Simulation summary

Calculations on defect chalcopyrite MgGa₂Se₄ with r²SCAN+rVV10 and r²SCAN yield an elastic modulus c11 of 57.8 GPa, an elastic modulus c12 of 25.7 GPa, an elastic modulus c13 of 35.2 GPa, an elastic modulus c33 of 58.2 GPa, an elastic modulus c44 of 33.5 GPa and an elastic modulus c66 of 26.7 GPa.
With r2SCAN, we obtain for Pb₃ZrTi₂O₉ (space group Cm) an elastic modulus c44 of 69.4 GPa, an elastic modulus c55 of 24.3 GPa, an elastic modulus c66 of 45.1 GPa, an elastic modulus c15 of -29.7 GPa, an elastic modulus c25 of 10.6 GPa and an elastic modulus c35 of -37.7 GPa.
Calculations on orthorhombic KH₂PO₄ with r2SCAN yield an elastic modulus c44 of 13.3 GPa, an elastic modulus c55 of 12.6 GPa and an elastic modulus c66 of 45.2 GPa.
Calculations on K₃Na₂LiTeO₆ (space group Cc) with r2SCAN yield an elastic modulus c11 of 110 GPa, an elastic modulus c12 of 26.4 GPa, an elastic modulus c13 of 48.0 GPa, an elastic modulus c22 of 122 GPa, an elastic modulus c23 of 30.3 GPa and an elastic modulus c33 of 106 GPa.
Calculations on Mg₄MnTe₅ (space group I4̄) with r²SCAN+rVV10 and HSE06 yield an elastic modulus c11 of 53.5 GPa, an elastic modulus c12 of 30.7 GPa, an elastic modulus c13 of 34.5 GPa, an elastic modulus c33 of 49.8 GPa, an elastic modulus c44 of 18.1 GPa and an elastic modulus c66 of 14.4 GPa.
With r²SCAN+rVV10 and r²SCAN, we obtain for CsC4O3SF9 (space group P21) an elastic modulus c46 of -0.9 GPa.
Calculations on CaLaFeTiO₆ (space group Pc) with r²SCAN+U and HSE06 yield an elastic modulus c46 of -0.9 GPa.
With r2SCAN, we obtain for beta2-Na₂ThF₆ an elastic modulus c11 of 81.8 GPa, an elastic modulus c12 of 39.2 GPa, an elastic modulus c13 of 35.2 GPa, an elastic modulus c33 of 151 GPa, an elastic modulus c44 of 31.9 GPa and an elastic modulus c14 of -3.1 GPa.
Calculations on HgZn₂S₃ (space group Fdd2) with r2SCAN yield an elastic modulus c11 of 114 GPa, an elastic modulus c12 of 38.5 GPa, an elastic modulus c13 of 60.4 GPa, an elastic modulus c22 of 117 GPa, an elastic modulus c23 of 60.5 GPa and an elastic modulus c33 of 91.1 GPa.
Calculations on Cs₂LiPO₄ (space group Cmc2₁) with r2SCAN yield an elastic modulus c44 of 5.4 GPa, an elastic modulus c55 of 16.7 GPa and an elastic modulus c66 of 14.9 GPa.
With r²SCAN and PBEsol+U, we obtain for MnSc₂Se₂S₂ (space group Cm) an elastic modulus c44 of 41.6 GPa, an elastic modulus c55 of 40.4 GPa, an elastic modulus c66 of 22.5 GPa, an elastic modulus c15 of 0.2 GPa, an elastic modulus c25 of 1.3 GPa and an elastic modulus c35 of -0.9 GPa.
With r²SCAN+U and HSE06, we obtain for Ba3Fe3TaSi2O14 (space group P321) an elastic modulus c11 of 131 GPa, an elastic modulus c12 of 63.6 GPa, an elastic modulus c13 of 72.8 GPa, an elastic modulus c33 of 165 GPa, an elastic modulus c44 of 49.7 GPa and an elastic modulus c14 of 6.9 GPa.
Calculations on Bi10Mo3O24 (space group C2) with r2SCAN yield an elastic modulus c44 of 35.1 GPa, an elastic modulus c55 of 30.2 GPa, an elastic modulus c66 of 29.1 GPa, an elastic modulus c15 of 10.2 GPa, an elastic modulus c25 of -3.4 GPa and an elastic modulus c35 of 1.6 GPa.
With r²SCAN+U and HSE06, we obtain for MnS3O9 (space group Cc) an elastic modulus c11 of 60.4 GPa, an elastic modulus c12 of 14.1 GPa, an elastic modulus c13 of 18.9 GPa, an elastic modulus c22 of 25.6 GPa, an elastic modulus c23 of 14.0 GPa and an elastic modulus c33 of 15.5 GPa.
With r²SCAN and HSE06, we obtain for BaAgZnF6 (space group C2) an elastic modulus c11 of 78.6 GPa, an elastic modulus c12 of 47.4 GPa, an elastic modulus c13 of 45.8 GPa, an elastic modulus c22 of 88.7 GPa, an elastic modulus c23 of 45.8 GPa and an elastic modulus c33 of 63.2 GPa.
With r²SCAN+rVV10 and r²SCAN, we obtain for ordered CdSe₀.₅S₀.₅ (space group P4̄m2) an elastic modulus c11 of 84.5 GPa, an elastic modulus c12 of 38.2 GPa, an elastic modulus c13 of 53.0 GPa, an elastic modulus c33 of 69.1 GPa, an elastic modulus c44 of 22.3 GPa and an elastic modulus c66 of 8.2 GPa.
Calculations on Sr₆AlMo₃O₁₄ (space group C2) with r²SCAN+U and HSE06 yield an elastic modulus c46 of -5.0 GPa.
Calculations on CuFe2InSe4 (space group I-42m) with r²SCAN+U and PBEsol+U yield an elastic modulus c11 of 72.9 GPa, an elastic modulus c12 of 53.4 GPa, an elastic modulus c13 of 51.1 GPa, an elastic modulus c33 of 81.8 GPa, an elastic modulus c44 of 31.5 GPa and an elastic modulus c66 of 29.6 GPa.
Calculations on Sr₂VO₃(PO₄) (space group Cm) with r2SCAN yield an elastic modulus c11 of 153 GPa, an elastic modulus c12 of 44.0 GPa, an elastic modulus c13 of 54.3 GPa, an elastic modulus c22 of 97.2 GPa, an elastic modulus c23 of 59.7 GPa and an elastic modulus c33 of 91.4 GPa.
With r2SCAN, we obtain for CaAl₂O₄ (space group P2₁) an elastic modulus c11 of 181 GPa, an elastic modulus c12 of 73.0 GPa, an elastic modulus c13 of 61.1 GPa, an elastic modulus c22 of 153 GPa, an elastic modulus c23 of 34.9 GPa and an elastic modulus c33 of 128 GPa.
Calculations on Bi₂CuMnO₆ (space group C2) with r²SCAN+U and HSE06 yield an elastic modulus c44 of 49.0 GPa, an elastic modulus c55 of 20.0 GPa, an elastic modulus c66 of 47.5 GPa, an elastic modulus c15 of -19.5 GPa, an elastic modulus c25 of -2.8 GPa and an elastic modulus c35 of -33.2 GPa.
Calculations on ordered Cd₀.₅Zn₀.₅Se (space group P4̄m2) with r²SCAN+rVV10 and r²SCAN yield an elastic modulus c11 of 93.5 GPa, an elastic modulus c12 of 33.6 GPa, an elastic modulus c13 of 52.8 GPa, an elastic modulus c33 of 80.0 GPa, an elastic modulus c44 of 27.9 GPa and an elastic modulus c66 of 11.7 GPa.
Calculations on BeSiAsP (space group Cc) with r2SCAN yield an elastic modulus c46 of -0.9 GPa.
Calculations on Sr4SnS5 (space group I4) with r²SCAN+rVV10 and r²SCAN yield an elastic modulus c16 of -14.7 GPa.